DFT results

| compound | space group | theory | volume-normalised absorption cross-section of a small spherical particle in water over 400–700 nm [μm²/μm³] | volume-normalised absorption cross-section of a small spherical particle in water over 700–1350 nm [μm²/μm³] |
|---|---|---|---|---|
| La2Ir4CuP3 | P-4m2 | r2SCAN | 13 | 3.9 |